Computed values

gas-phase reaction RuCp2 + SiCl(OSiH3)3 → RuCpCl + Si(OSiH3)3(cyclo[CHCHCHCHCH]), second reactant: a molecular model of a chloride; surface modeled: silica / transition-state theory with Eckart tunneling on PBE0-D3(BJ)//ωB97X-D3(BJ) (remark: not checked against measurements) / log10 of the high-pressure-limit rate constant (cm³ molecule⁻¹ s⁻¹) at 100 °C: -47.7 / log10 of the high-pressure-limit rate constant (cm³ molecule⁻¹ s⁻¹) at 200 °C: -41.1 / log10 of the high-pressure-limit rate constant (cm³ molecule⁻¹ s⁻¹) at 300 °C: -36.8 / log10 of the high-pressure-limit rate constant (cm³ molecule⁻¹ s⁻¹) at 400 °C: -33.7
protonolysis reaction NbCl₅ + (CH₃)₃CNH₂ → Nb((CH₃)₃CNH)Cl₄ + HCl in the gas phase / transition-state theory with Eckart tunneling on PW6B95-D3(BJ)//ωB97X-D3(BJ) (remark: the same calculation in ωB97M-V missed its lab check on rates) / log10 of the high-pressure-limit rate constant (cm³ molecule⁻¹ s⁻¹) at 100 °C: -19.8 / log10 of the high-pressure-limit rate constant (cm³ molecule⁻¹ s⁻¹) at 200 °C: -18.8 / log10 of the high-pressure-limit rate constant (cm³ molecule⁻¹ s⁻¹) at 300 °C: -18.1 / log10 of the high-pressure-limit rate constant (cm³ molecule⁻¹ s⁻¹) at 400 °C: -17.6
gas-phase reaction SiCl(CH3)3 + C6H5OH → Si(CH3)3(OC6H5) + HCl, second reactant: a molecular model of a phenolic hydroxyl; surface modeled: an oxidised carbon mask, or a resist / transition-state theory with Eckart tunneling on r2SCAN-D4//ωB97X-D3(BJ) (remark: not checked against measurements) / log10 of the high-pressure-limit rate constant (cm³ molecule⁻¹ s⁻¹) at 100 °C: -31.0 / log10 of the high-pressure-limit rate constant (cm³ molecule⁻¹ s⁻¹) at 200 °C: -27.8 / log10 of the high-pressure-limit rate constant (cm³ molecule⁻¹ s⁻¹) at 300 °C: -25.7 / log10 of the high-pressure-limit rate constant (cm³ molecule⁻¹ s⁻¹) at 400 °C: -24.2
gas-phase oxidative addition RhCp + H2O → RhHCp(OH) / transition-state theory with Eckart tunneling on ωB97M-V//ωB97X-D3(BJ) (remark: this method missed its lab check on rates; needs a change of spin, so may be far slower; may be far slower at low pressure) / decadic logarithm of the infinite-pressure rate coefficient in cm³ s⁻¹ molecule⁻¹ for the singlet route at 100 °C: -18.8 / decadic logarithm of the infinite-pressure rate coefficient in cm³ s⁻¹ molecule⁻¹ for the singlet route at 200 °C: -17.6 / decadic logarithm of the infinite-pressure rate coefficient in cm³ s⁻¹ molecule⁻¹ for the singlet route at 300 °C: -16.8 / decadic logarithm of the infinite-pressure rate coefficient in cm³ s⁻¹ molecule⁻¹ for the singlet route at 400 °C: -16.2
the gas-phase oxidative addition Rh(CH2CHCH2)(CO)2 + H2 → RhH2(CH2CHCH2)(CO)2 / transition-state theory with Eckart tunneling on CCSD(T)//ωB97X-D3(BJ) (remark: the same calculation in ωB97M-V missed its lab check on rates; may be far slower at low pressure; its basis overbinds saddles with such heavy atoms, so the barrier is probably too low) / log10 of the high-pressure-limit rate constant (cm³ molecule⁻¹ s⁻¹) at 100 °C: -18.3 / log10 of the high-pressure-limit rate constant (cm³ molecule⁻¹ s⁻¹) at 200 °C: -17.0 / log10 of the high-pressure-limit rate constant (cm³ molecule⁻¹ s⁻¹) at 300 °C: -16.1 / log10 of the high-pressure-limit rate constant (cm³ molecule⁻¹ s⁻¹) at 400 °C: -15.5
gas-phase silylation reaction GeCl₄ + SiH₂Cl₂ → GeCl₃SiHCl₂ + HCl / transition-state theory with Eckart tunneling on PW6B95-D3(BJ)//ωB97X-D3(BJ) (remark: not checked against measurements) / log10 of the high-pressure-limit rate constant (cm³ molecule⁻¹ s⁻¹) at 100 °C: -47.3 / log10 of the high-pressure-limit rate constant (cm³ molecule⁻¹ s⁻¹) at 200 °C: -40.3 / log10 of the high-pressure-limit rate constant (cm³ molecule⁻¹ s⁻¹) at 300 °C: -35.7 / log10 of the high-pressure-limit rate constant (cm³ molecule⁻¹ s⁻¹) at 400 °C: -32.4
gas-phase reaction Si(OCH3)3(CH2CH2CH3) + cyclo[CH2SiH2CH2SiH2] → Si(OCH3)2(CH2CH2CH3)(CH2SiH2CH2SiH2OCH3), second reactant: a molecular model of a carbosilane ring of two Si; surface modeled: a low-k organosilicate / transition-state theory with Eckart tunneling on PBE0-D3(BJ)//ωB97X-D3(BJ) (remark: not checked against measurements) / log10 of the high-pressure-limit rate constant (cm³ molecule⁻¹ s⁻¹) at 100 °C: -38.0 / log10 of the high-pressure-limit rate constant (cm³ molecule⁻¹ s⁻¹) at 200 °C: -33.5 / log10 of the high-pressure-limit rate constant (cm³ molecule⁻¹ s⁻¹) at 300 °C: -30.6 / log10 of the high-pressure-limit rate constant (cm³ molecule⁻¹ s⁻¹) at 400 °C: -28.4
the gas-phase protolysis SnCl4 + HI → SnCl3I + HCl / transition-state theory with Eckart tunneling on r2SCAN-D4//ωB97X-D3(BJ) (remark: the same calculation in ωB97M-V missed its lab check on rates) / log10 of the high-pressure-limit rate constant (cm³ molecule⁻¹ s⁻¹) at 100 °C: -20.2 / log10 of the high-pressure-limit rate constant (cm³ molecule⁻¹ s⁻¹) at 200 °C: -18.7 / log10 of the high-pressure-limit rate constant (cm³ molecule⁻¹ s⁻¹) at 300 °C: -17.6 / log10 of the high-pressure-limit rate constant (cm³ molecule⁻¹ s⁻¹) at 400 °C: -16.8
the gas-phase silylation Cu(acac)2 + Si2H6 → Cu(SiH3)(acac) + SiH3OC(CH3)(CHC(CH3)(O)), acac: acetylacetonate / transition-state theory with Eckart tunneling on r2SCAN-D4//ωB97X-D3(BJ) (remark: not checked against measurements) / log10 of the high-pressure-limit rate constant (cm³ molecule⁻¹ s⁻¹) at 100 °C: -29.9 / log10 of the high-pressure-limit rate constant (cm³ molecule⁻¹ s⁻¹) at 200 °C: -26.6 / log10 of the high-pressure-limit rate constant (cm³ molecule⁻¹ s⁻¹) at 300 °C: -24.4 / log10 of the high-pressure-limit rate constant (cm³ molecule⁻¹ s⁻¹) at 400 °C: -22.8
gas-phase reaction Hf(CH3)2Cp2 + C6H5OH → Hf(OC6H5)(CH3)Cp2 + CH4, second reactant: a molecular model of a phenolic hydroxyl; surface modeled: an oxidised carbon mask, or a resist / transition-state theory with Eckart tunneling on ωB97M-V//ωB97X-D3(BJ) (remark: not checked against measurements) / log10 of the high-pressure-limit rate constant (cm³ molecule⁻¹ s⁻¹) at 100 °C: -20.4 / log10 of the high-pressure-limit rate constant (cm³ molecule⁻¹ s⁻¹) at 200 °C: -19.8 / log10 of the high-pressure-limit rate constant (cm³ molecule⁻¹ s⁻¹) at 300 °C: -19.3 / log10 of the high-pressure-limit rate constant (cm³ molecule⁻¹ s⁻¹) at 400 °C: -19.0
gas-phase protolysis MoOCl4 + (CH3)2NNH2 → MoO(CH3N(CH3)NH)Cl3 + HCl / transition-state theory with Eckart tunneling on PW6B95-D3(BJ)//ωB97X-D3(BJ) (remark: the same calculation in ωB97M-V missed its lab check on rates; overstated, as the saddle lies below the reactants) / log10 of the high-pressure-limit rate constant (cm³ molecule⁻¹ s⁻¹) at 100 °C: -10.3 / log10 of the high-pressure-limit rate constant (cm³ molecule⁻¹ s⁻¹) at 200 °C: -11.4 / log10 of the high-pressure-limit rate constant (cm³ molecule⁻¹ s⁻¹) at 300 °C: -12.1 / log10 of the high-pressure-limit rate constant (cm³ molecule⁻¹ s⁻¹) at 400 °C: -12.6